Simulation summary

Task: estimate the HSE06 result for a Li-for-Zn substitution (Li_Zn) (4-fold site) in Sr2Zn3InAl4 in C222 (1 in 9).
Answer: substitution energy E_sub -0.05 eV

Q: What does BEEF-vdW give for MgHfZn in P4/nmm?
A: The formation enthalpy is -0.10 eV/atom.

Q: What does r2SCAN give for a S-for-Cl substitution (S_Cl) in Cs2TaClBr5 in I4mm (1 in 4)?
A: The substitution energy E_sub is 0.18 eV.

Q: What does r2SCAN+D4 give for a neutral Ga vacancy in In2GaP3 in P-4m2 (24-atom cell) (remark: doubtful: the moment doesn't fit the electron count, so bands are partly filled on this k-mesh)?
A: The M_tot per cell is 0.808 μB and the largest local magnetic moment (spin contribution) is 0.329 μB.

Task: estimate the WC result for BaMo2F8 in Immm (remark: not the ground state).
Answer: largest local magnetic moment (spin contribution) 2.423 μB

Task: estimate the HSE06 result for the TiNb3C2P2 (11-20) surface in P3m1 (8.1 Å film).
Answer: theoretical bandgap 0.00 eV

Q: What does HSEsol give for the CoPdNi4 (11-20) surface in P3m1 (3.8 Å film) (remark: doubtful: the run may have ended in a false, metastable or unconverged electronic or spin state)?
A: The density of states N(E) averaged over approximately EF ± 0.2 eV is 0.278 states/eV per atom, the spin polarisation in the vicinity of the Fermi level is 6.46 % and the largest local magnetic moment (spin contribution) is 2.232 μB.

Task: estimate the HSE12s result for the MgPd3P (010) surface in P2_1/m (7.8 Å film).
Answer: theoretical bandgap 0.00 eV

Q: What does r2SCAN give for neutral Al on the Co site (Al_Co) in CoGa4Al in I4/mcm (24-atom cell, from the pure elements)?
A: The ΔEf is 1.92 eV.

Task: estimate the r2SCAN+rVV10 result for an Ag-for-Cu substitution (Ag_Cu) (site 2 of 2) in Cu3Zn in I4/mmm (1 in 24).
Answer: density of states N(E) averaged over approximately EF ± 0.4 eV 0.262 states/eV per atom

Q: What does PET-OMat-S (machine-learned potential) give for a Mn-for-Co substitution (Mn_Co) in MoCoGa in F-43m (1 in 8)?
A: The substitution energy E_sub is 0.69 eV.

Q: What does HSE06 give for the AuCu8 (100) surface in I4/mmm (11.6 Å film) (remark: doubtful: it includes the strain energy of another functional's geometry)?
A: The E_surf is 1.46 J/m^2.

Q: What does r2SCAN give for the FrYO2 (11-20) surface in P6_3/mmc (7.1 Å film)?
A: The mean nearest-neighbour (NN) spacing is 2.367 Å, the distance between the top and bottom atomic planes of the slab is 7.131 Å and the minimum interatomic distance is 2.105 Å.

Q: What does PBEsol give for RbAgF2 in R-3m?
A: The V/N is 24.9 A^3/atom.

Task: estimate the B3LYP result for a Pb-for-Si substitution (Pb_Si) (site 6 of 9) in Ge5Si9C2 in Cm (1 in 27) (remark: doubtful).
Answer: theoretical widest DOS gap near the Fermi level EF 0.238 eV and theoretical E_gap (HOMO-LUMO) 0.238 eV

Q: What does optB88-vdW give for HfZr2STe5 in Cm?
A: The density of states N(E) averaged over approximately EF ± 0.2 eV is 0.222 states/eV per atom.

Task: estimate the vdW-DF-cx result for a (100) film of Ti2Pd2In (about 11 Å thick (on the ordered crystal's own axes)) (remark: doubtful: the cells may be in different spin or electronic states, so their differences needn't come from the stated change).
Answer: work function Φ 3.61 eV

Q: What does PBEsol+DMFT give for TiWCo6Al4 in Pmmm?
A: The highest long-lived on-site d-electron moment in the paramagnetic (PM) phase is 0.543 μB, the maximum equal-time d-shell moment is 1.585 μB and the mass enhancement m*/m is 1.623.

Task: estimate the PET-OMAD-S (machine-learned potential) result for a Hf-for-Sc substitution (Hf_Sc) in La3Sc2Ge3 in P6_3/mcm (1 in 8).
Answer: substitution energy E_sub 0.53 eV

Q: What does PET-OMAD-S (machine-learned potential) give for Al2SbAs in Cmmm?
A: The formation enthalpy is -0.20 eV/atom.

Q: What does PBEsol give for K3AuSe2 in R-3c?
A: The theoretical widest DOS gap near the Fermi level EF is 2.129 eV and the theoretical E_gap (HOMO-LUMO) is 2.129 eV.

Q: What does ωB97X give for KH2N in P2_12_12?
A: The theoretical widest DOS gap near the Fermi level EF is 8.489 eV and the theoretical E_gap (HOMO-LUMO) is 8.489 eV.

Q: What does HSE06 give for neutral Ru on the La site (Ru_La) (site 3 of 3) in La5Ru2Sn in Fmmm (32-atom cell)?
A: The density of states N(E) averaged over approximately EF ± 0.4 eV is 0.645 states/eV per atom.

Q: What does HISS give for the SrNiCuSi (11-20) surface in P-6m2 (4.0 Å film)?
A: The work function Φ is 3.12 eV.